DFT results

rev-vdW-DF2 run on bond scission in adsorbed HfNI₃ yielding HfI₃* + N* on the Hf/N termination of HfN(100) (remark: further bonds break past the saddle) finished: stretched Hf-N bond length in the TS geometry (bond breaking) = 3.88 Å, ν_imag of the transition state (magnitude, slab frozen) = 35 cm⁻¹, q_ads(TS), net Bader charge = -1.90 e, zero-point energy contribution to the forward activation barrier = -0.02 eV